First-principles data

Compound, Space group, Method, Remark, Mixing enthalpy with respect to P-4 SnGe2SiTe8 and P-4 SnGe2SiS8 [meV/atom]
SnGe2SiTe5S3, P1, SCAN+rVV10, doubtful: it includes the strain energy of another functional's geometry, 12.14